{"compound": "AgAl3Sb2Te2", "space_group": "P-4m2", "system": "light: sun, lifetime: 1, gap: HSE06, bands: semilocal", "method": "AMSET (on r2SCAN's bands)", "electron mobility in the cell [cm2/V·s]": 614.4, "μh in the photovoltaic cell [cm2/V·s]": 173.5}
{"compound": "Sc2CoCuSn2", "space_group": "P3m1", "method": "r2SCAN+rVV10, for the best-conducting or the mean polarisation", "remark": "above a zero of ε1 at 0.52 eV that is too damped to count", "lowest plasmon energy for the most conductive or the average polarisation [eV]": 14.91}
{"compound": "B19 AuCd", "space_group": "Pmma", "method": "r2SCAN", "rigidity modulus [GPa]": 18, "Young's modulus E [GPa]": 52}
{"compound": "orthorhombic V2O5", "space_group": "Pmmn, #59", "method": "r2SCAN+rVV10", "net spin moment [Bohr magnetons per atom]": 0.00}